formula & case & theory & remark & charge state stable for all Fermi levels in the Si band gap [e] \\
\hline
Si dangling bond (backed by three Si) with added OH near the interface of nitrided SiO2 on Si(001) & in the silicon, 1.4 Å away from interface 1 & DFT (r2SCAN) & one site in one model; shallow levels aren't counted; a lower structure may be missing & 0.00 \\